crystal & space group & system & functional & result \\
\hline
strontium indium protactinium oxide Sr2InPaO6 & P21/c & sodium-on-strontium substitution (NaSr) & the study of a defect (r2SCAN, against HSE06's band edges) & defect formation energy (DFE) with EF at the center of the band gap, under defect-favoring growth conditions 0.00 eV \\
perovskite-type YRh3B & Pm-3m & (221) surface & PBEsol & surface energy γ 2.50 J m⁻² \\
Mn2Ni4GaSn & P4/mmm & - & r2SCAN & volume 12.8 Å^3/atom \\
Mg2ZnO3 & P-3m1 & - & r2SCAN & volumetric mass density 4.75 g/cm3; formation energy ΔEcp relative to the most competing phases 34 meV per atom; cohesive energy of the solid 4.73 eV per atom \\
Ge15Si2 & F-43m & - & HSE06 & magnetic moment per atom 0.00 μB/atom \\
SrYNiGa3 intermetallic & I-4m2 & - & r2SCAN & shear elastic modulus 32 GPa; Young's modulus (Y) 78 GPa \\
Rb3MnRh2Sn4O14 & P-1 & - & r2SCAN & volume 16.6 Å^3/atom \\
hafnium niobium sulfide Hf5NbS8 & Pm & - & r2SCAN & volumetric mass density 6.88 g/cm3; formation energy ΔEcp relative to the most competing phases 50 meV per atom; cohesive energy of the solid 6.04 eV per atom; DOS(EF) 0.21 per eV per atom \\
Mg5Zn3Ta4O18 & P3 & - & r2SCAN & volume 10.8 Å^3/atom \\
molybdenum platinum nitride Mo3Pt2N & P4132 & - & r2SCAN & volume 13.4 Å^3/atom \\
h-indium manganite & P63cm & - & r2SCAN & mean surface energy of the equilibrium morphology 1.17 J m⁻²; equilibrium crystal shape (ECS) flatness 1 \\
KTaSi2O7 & P4/mbm & B on Si's site & derived from HSE06, and from the study of a defect (r2SCAN, against HSE06's band edges, with one trapped carrier's self-interaction removed) & ΔE between dopant acceptor level EA and nearest band edge 1.49 eV \\